{"formula": "SrMo6Se4S4", "sg": "P1", "xc": "r²SCAN", "4d orbital population per Mo atom (occupied states)": 5.1, "mean energy of the filled molybdenum 4d states measured from the Fermi level [eV]": -2.54, "4p orbital population per Se atom (occupied states)": 4.5, "mean energy of the filled selenium 4p states measured from the Fermi level [eV]": -3.38, "3p orbital population per S atom (occupied states)": 4.6, "mean energy of the filled sulfur 3p states measured from the Fermi level [eV]": -3.69}
{"formula": "YCr₄Cm₃O₁₂", "sg": "Pm", "xc": "r²SCAN+U", "4d orbital population per Y atom (occupied states)": 1.1, "barycentre of the filled part of the Y 4d band referenced to the valence band edge Ev [eV]": -3.78, "3d orbital population per Cr atom (occupied states)": 4.1, "barycentre of the filled part of the Cr 3d band referenced to the valence band edge Ev [eV]": -2.40, "Cm 6d orbital occupancy per atom": 1.2, "centre of the filled Cm 6d band with respect to the valence band maximum [eV]": -3.85}
{"formula": "RbKNaH₃", "sg": "P2₁/m", "xc": "r²SCAN", "4p orbital population per Rb atom (occupied states)": 6.0, "barycentre of the filled part of the Rb 4p band referenced to the valence band edge Ev [eV]": -10.51, "3p orbital population per K atom (occupied states)": 6.0, "barycentre of the filled part of the K 3p band referenced to the valence band edge Ev [eV]": -13.05, "1s orbital population per H atom (occupied states)": 1.6, "barycentre of the filled part of the H 1s band referenced to the valence band edge Ev [eV]": -0.61}
{"formula": "Rh₂CrSb", "sg": "I4/mmm", "xc": "r²SCAN", "4d orbital population per Rh atom (occupied states)": 8.5, "mean energy of the filled rhodium 4d states measured from the Fermi level [eV]": -3.01, "3d orbital population per Cr atom (occupied states)": 5.0, "mean energy of the filled chromium 3d states measured from the Fermi level [eV]": -2.15, "5s orbital population per Sb atom (occupied states)": 1.5, "mean energy of the filled antimony 5s states measured from the Fermi level [eV]": -11.22}
{"formula": "RbKCoO₃", "sg": "P2₁/m", "xc": "r²SCAN+U", "2p orbital population per O atom (occupied states)": 5.0, "barycentre of the filled part of the O 2p band referenced to the valence band edge Ev [eV]": -2.29}
{"formula": "Na₃Pu₂HfSe₆", "sg": "C2/m", "xc": "r²SCAN+rVV10", "6d orbital population per Pu atom (occupied states)": 2.0, "5f orbital population per Pu atom (occupied states)": 5.5, "mean energy of the filled plutonium 5f states measured from the Fermi level [eV]": -0.95, "5d orbital population per Hf atom (occupied states)": 2.6, "4p orbital population per Se atom (occupied states)": 4.7, "mean energy of the filled selenium 4p states measured from the Fermi level [eV]": -3.79}
{"formula": "Ra2CePdO6", "sg": "Fm-3m", "xc": "r²SCAN", "2p orbital population per O atom (occupied states)": 4.9, "barycentre of the filled part of the O 2p band referenced to the valence band edge Ev [eV]": -1.88}
{"formula": "YCu₂AlGe", "sg": "I4mm", "xc": "r²SCAN", "4d orbital population per Y atom (occupied states)": 2.2, "mean energy of the filled yttrium 4d states measured from the Fermi level [eV]": -2.35, "3d orbital population per Cu atom (occupied states)": 9.7, "mean energy of the filled copper 3d states measured from the Fermi level [eV]": -3.49, "3p orbital population per Al atom (occupied states)": 2.5, "mean energy of the filled aluminum 3p states measured from the Fermi level [eV]": -2.96}
{"formula": "La₂MnInSe₅", "sg": "Cmc2₁", "xc": "r²SCAN+rVV10", "5d orbital population per La atom (occupied states)": 1.8, "4f orbital population per La atom (occupied states)": 0.2, "mean energy of the filled lanthanum 4f states measured from the Fermi level [eV]": -2.38, "3d orbital population per Mn atom (occupied states)": 5.4, "mean energy of the filled manganese 3d states measured from the Fermi level [eV]": -3.42, "5s orbital population per In atom (occupied states)": 1.3}
{"formula": "Ba₇In₂P₂", "sg": "Cmmm", "xc": "r²SCAN", "5p orbital population per Ba atom (occupied states)": 6.0, "mean energy of the filled barium 5p states measured from the Fermi level [eV]": -14.49, "5s orbital population per In atom (occupied states)": 1.5, "mean energy of the filled indium 5s states measured from the Fermi level [eV]": -5.10, "5p orbital population per In atom (occupied states)": 3.0, "mean energy of the filled indium 5p states measured from the Fermi level [eV]": -1.10}
{"formula": "PbCuAsS₃", "sg": "Pmn2₁", "xc": "r²SCAN", "6s orbital population per Pb atom (occupied states)": 1.9, "barycentre of the filled part of the Pb 6s band referenced to the valence band edge Ev [eV]": -7.74, "6p orbital population per Pb atom (occupied states)": 1.5, "3d orbital population per Cu atom (occupied states)": 9.7, "barycentre of the filled part of the Cu 3d band referenced to the valence band edge Ev [eV]": -1.90, "4s orbital population per As atom (occupied states)": 1.8}
{"formula": "Tl(HF)2(AsF6)", "sg": "C2/m", "xc": "r²SCAN", "4p orbital population per As atom (occupied states)": 0.9, "barycentre of the filled part of the As 4p band referenced to the valence band edge Ev [eV]": -5.61, "1s orbital population per H atom (occupied states)": 0.3, "barycentre of the filled part of the H 1s band referenced to the valence band edge Ev [eV]": -6.08, "2p orbital population per F atom (occupied states)": 5.5, "barycentre of the filled part of the F 2p band referenced to the valence band edge Ev [eV]": -2.89}